According to GGA-PBEsol, Ta3W6Nb2Mo (space group Immm) has an incompressibility of 267 GPa.
Experimentally, unstrained ZnO (P63mc) has a band gap of 3.2 eV (bulk). According to DD-RSH-CAM, ZnO (space group P3m1) (-2.4% biaxial strain in the (0001) plane) has a theoretical energy gap of 3.81 eV.
According to SevenNet-0 (machine-learned potential), Li2InRhO4 (space group P2/m) (remark: without LO-TO splitting) has an ω_max(Γ) of 464 cm-1.
According to HSE12s, Zr2O (space group Pnnm) has a V/N of 15.7 Å3/atom.
According to HISS, Ta2VMo2 (space group R-3m) has a lowest zone-center optical phonon frequency (negative if imaginary) of 154.6 cm-1.
At the r²SCAN level, ScNi2Pb (space group Fm-3m) shows a theoretical energy gap of 0.00 eV.
According to vdW-DF, Mg2Al2Te4Se (space group P-3m1) (ε_[1-100] = +1%, uniaxial) has a V/N of 31.1 Å3/atom.
According to DD-RSH-CAM, InAl3SbAs3 (space group P3m1) has a theoretical minimum vertical band gap of 1.254 eV.
According to r²SCAN, BaAg2SiSe4 (space group I222) has a V/N of 26.5 Å3/atom.
At the r²SCAN level, Sr2Mn3As2O2 (space group I-4m2) (in the Ba2Mn3As2O2 lattice) (remark: without LO-TO splitting) shows an ω_max(Γ) of 416 cm-1.
According to vdW-DF-C09, Ta2Ru (space group I4/mcm) (remark: doubtful: it includes the strain energy of another functional's geometry) has a formation enthalpy of -0.07 eV atom⁻¹.
At the r²SCAN level, TiRuPtAl (space group P4mm) shows an incompressibility of 218 GPa.
According to M06, BaCaAg4S4 (space group C2/m) has a theoretical energy gap of 2.42 eV.
At the r²SCAN+rVV10 level, cobalt disilicide (space group I4/mcm) shows a DOS within ~0.2 eV of EF of 0.318 states/eV per atom.
At the HSE level, In6P3NSb2 (space group P3m1) shows a DOS within ~0.4 eV of EF of 0.073 states/eV per atom.
At the r²SCAN level, MgZn7S7Se (space group P3m1) shows a formation enthalpy of -1.04 eV atom⁻¹.